Mn replacing Ti at the (101) twin boundary in C54-phase TiSi2, substituting on the most open Ti site, one solute atom per 0.80 nm², with a the shortest axis and c the longest by DFT (r2SCAN) (remark: not checked against measurements) -> segregation energy relative to a substitutional site in bulk TiSi2 (negative = favorable segregation) 0.05 eV